DFT results

PW91 predicts that ordered Sn0.5Ge0.5BiSbTe4 (P2) (remark: doubtful: it includes the strain energy of another functional's geometry) has a mixing energy relative to GeBiSbTe4 and SnBiSbTe4 in the P2 structure of 2.602 meV per atom.